{"formula": "a-SiO₂ (4.1 OH/nm²)", "case": "dichlorobis(cyclopentadienyl)hafnium adsorbed on a full inhibitor layer of bis(dimethylamino)dimethylsilane (bound by SiMe2(NMe2)2 + H* → SiC4H12N* + C2H7N; 2.1 per nm²), less one molecule per cell,, 1.45 nm² cell", "xc": "transition-state theory on r²SCAN+rVV10", "remark": "not checked against measurements; one patch of a glass that a learned potential made; the reference layer relaxed to a lower form; the slab has a lower form; with estimated vibrations", "Arrhenius Ea for molecular desorption at 250 °C [eV]": 0.75, "log10 of the prefactor of molecular desorption in s⁻¹ at 250 °C": 17.6, "log10 of the rate coefficient for molecular desorption in s⁻¹ at 150 °C": 8.6, "log10 of the rate coefficient for molecular desorption in s⁻¹ at 250 °C": 10.4, "log10 of the rate coefficient for molecular desorption in s⁻¹ at 350 °C": 11.5}
{"formula": "a-HfO₂ (6.7 OH/nm²)", "case": "MoO2Cl2 adsorbed on a full inhibitor layer of butylphosphonic acid (bound by BuPO3H2 + OH* → PC4H10O3* + H2O; 3.3 per nm²), less one molecule per cell,, 1.19 nm² cell", "xc": "transition-state theory on optB88-vdW//r²SCAN+rVV10", "remark": "not checked against measurements; one patch of a glass that a learned potential made; with estimated vibrations", "Arrhenius Ea for molecular desorption at 400 °C [eV]": 1.01, "log10 of the rate coefficient for molecular desorption in s⁻¹ at 250 °C": 8.4, "log10 of the rate coefficient for molecular desorption in s⁻¹ at 400 °C": 10.6, "log10 of the rate coefficient for molecular desorption in s⁻¹ at 550 °C": 12.0}
{"formula": "NH₂/NH-terminated amorphous Si₃N₄ (4.3 NH₂/nm², 4.3 NH/nm²)", "case": "1-hexene adsorbed, 1.16 nm² cell", "xc": "transition-state theory on HSE06-D3(BJ)//r²SCAN+rVV10", "remark": "not checked against measurements; one patch of a glass that a learned potential made; the slab has a lower form", "Arrhenius Ea for molecular desorption at 250 °C [eV]": 0.68, "log10 of the rate coefficient for molecular desorption in s⁻¹ at 150 °C": 8.7, "log10 of the rate coefficient for molecular desorption in s⁻¹ at 250 °C": 10.2, "log10 of the rate coefficient for molecular desorption in s⁻¹ at 350 °C": 11.3, "log10 of the rate coefficient for molecular desorption in s⁻¹ at 450 °C": 12.0}
{"formula": "bare tungsten(110)", "case": "bis(ethylbenzene)molybdenum adsorbed on a full inhibitor layer of aniline (bound by aniline → C6H6N* + ½ H2; 2.0 per nm²), 1.48 nm² cell", "xc": "transition-state theory on optB88-vdW//r²SCAN+rVV10", "remark": "not checked against measurements; a structure isn't fully relaxed; with estimated vibrations", "Arrhenius Ea for molecular desorption at 250 °C [eV]": 1.19, "log10 of the rate coefficient for molecular desorption in s⁻¹ at 150 °C": 4.3, "log10 of the rate coefficient for molecular desorption in s⁻¹ at 250 °C": 7.0, "log10 of the rate coefficient for molecular desorption in s⁻¹ at 350 °C": 8.8}